Q: What does DD-r2SCANH give for scandium aluminum fluoride (ScAlF6) (space group R-3)?
A: The calculated energy band gap is 13.88 eV.

Task: estimate the DFT-r2SCAN result for LuWO4Cl (space group P4/nmm).
Answer: compression modulus 54 GPa

Measurements on FeB (Pnma) find a density of 6.75 g/cm³.
Task: estimate the DFT-PBEsol result for FeB (space group Pnma).
Answer: ρ 7.18 g cm⁻³, decomposition energy (negative if stable) -60 meV per atom and N(EF) 0.82 per eV per atom

Task: estimate the DFT-r2SCAN result for aluminum vanadium molybdenum oxide (AlVMoO7) (space group P-1).
Answer: ΔHf -2.55 eV per atom

Q: What does DFT-r2SCAN give for lutetium scandium oxide (LuScO3) (space group P63cm)?
A: The total magnetic moment per atom is 0.00 Bohr magnetons per atom.

Q: What does r2SCAN+rVV10, for its lowest face give for La5Os2Si2Sb2O3Br (space group P4/nmm)?
A: The surface formation energy per unit area is 0.27 J/m² and the work function Φ is 4.44 eV.

Task: estimate the r2SCAN+rVV10 result for NbTeSe (space group P-3m1).
Answer: shear modulus G 21 GPa and Young's modulus E 54 GPa

Task: estimate the DFT-r2SCAN result for the (001) surface of molybdenum nitride (Mo2N) (space group Cmcm) (slab: large).
Answer: Ead of H using r²SCAN -0.76 eV, Ead of N using r²SCAN -1.45 eV and E_ads(H) − E_ads(N) (r2SCAN) 0.69 eV

Q: What does DFT-r2SCAN give for zinc scandium aluminum oxide (ZnScAlO4) (space group R3m)?
A: The shear modulus G is 75 GPa and the Young's modulus E is 198 GPa.

Q: What does DFT-r2SCAN give for nickel aluminum silicide (Ni4Al3Si2) (space group R-3m)?
A: The atomic volume is 12.3 Å^3/atom.

Q: What does the study of adsorption in HSE06 (starting from r2SCAN's structures) give for the zircon-type LuVO4 (100) surface?
A: The H2O adsorption energy (HSE06) is -0.77 eV, the NH3 adsorption energy (HSE06) is -0.91 eV and the E_ads(H2O) − E_ads(NH3) (HSE06) is 0.14 eV.

Task: estimate the DFT-r2SCAN result for Th2CTe (space group R-3m).
Answer: shear modulus G 57 GPa and Young's modulus E 145 GPa